Computed values

formula	symmetry	theory	lowest optical phonon at the zone centre (negative if imaginary) [cm⁻¹]	mean electronic relative permittivity	long-wavelength refractive index (mean over directions)
trilithium niobate	I4/mmm	r2SCAN+D3(BJ)-ATM	-123.6	4.528	2.128